According to LDA, TiTaCo4Ni2 in Pmm2 (on the lattice of TiTaCo4Pt2) has a net spin moment of 0.3 μB per atom.
According to PET-MAD-S 1.6 (machine-learned potential), Ag2ZnSiS2Te2 in Fmm2 has a volume of 25 Å^3/atom.